DFT results

## orthorhombic WMo3Se4Te4 in Pmm2, neutral W antisite on the Se site (W_Se) (next to 2 Mo and 1 W), 24-atom cell, from the pure elements
rev-vdW-DF2 results
remark: doubtful: it includes the strain energy of another functional's geometry
E_f: 5.3 eV

## trigonal PtCuAl in P-3m1, neutral vacant Cu site (Va_Cu) (site 2 of 2), 36-atom cell, from the pure elements
HSE06 results
remark: doubtful: it includes the strain energy of another functional's geometry
E_f: 0.1 eV

## hexagonal Al3NP2 in P6_3mc, neutral Al antisite on the P site (Al_P) (site 1 of 2), 48-atom cell, from the pure elements
r2SCAN results
remark: doubtful
E_f: 4.1 eV

## orthorhombic BaMg4Pd in Pmma, neutral vacant Pd site (Va_Pd), 24-atom cell, from the pure elements
SG4 results
remark: doubtful: it includes the strain energy of another functional's geometry
E_f: 1.9 eV

## cubic Nb3W5 in Im-3m, neutral vacant W site (Va_W) (next to 8 W), 32-atom cell, Nb-rich
PBEsol results
E_f: 5.1 eV

## hexagonal niobium monocarbide in P6_3/mmc, neutral vacant Nb site (Va_Nb) (site 1 of 2), 48-atom cell, Nb-rich
PET-OMat-S (machine-learned potential) results
E_f: 4.5 eV

## tetragonal CaNiSb2 in P4/nmm, neutral vacant Sb site (Va_Sb) (4-fold site), 32-atom cell, from the pure elements
PBEsol results
E_f: 2.8 eV

## monoclinic Ti4Nb3 in P2_1/m, neutral Ti antisite on the Nb site (Ti_Nb) (site 2 of 3), 28-atom cell, Nb-rich
PET-OMAD-S (machine-learned potential) results
E_f: 0.0 eV